We ran r²SCAN+U on Mn$_3$Fe$_3$Sc$_4$Ga$_2$O$_{18}$ (space group Cm, monoclinic) and found that its energy of formation is -2.54 eV per atom. When Ga$_2$SnO$_3$ (space group Pm, monoclinic) is calculated with r²SCAN+rVV10, the energy of formation is -1.75 eV per atom. When Li2O (space group Pnma) is calculated with r²SCAN, the energy of formation is -1.89 eV per atom. When Li2O (anti-fluorite, Fm-3m) is measured, the formation enthalpy is -142.6 kcal/mol (298 K). When Y3GeTaCl5 (space group I-4m2) is calculated with r²SCAN+rVV10, the energy of formation is -1.70 eV per atom. We ran r²SCAN+U on NdCrO$_3$ (space group Pnma, orthorhombic) and found that its energy of formation is -3.16 eV per atom. When NaTmGe (space group Pnma, orthorhombic) is calculated with r²SCAN, the energy of formation is -0.52 eV per atom. When Au$_2$RuO$_5$ (space group P1, triclinic) is calculated with r²SCAN, the energy of formation is -0.36 eV per atom. We ran r²SCAN on WPt$_3$ (space group Pm-3m, cubic) and found that its energy of formation is -0.05 eV per atom.